{"formula": "Ca3Al2Ge2", "sg": "Immm", "xc": "DFT (r2SCAN)", "shear modulus [GPa]": 38, "Young's modulus [GPa]": 90}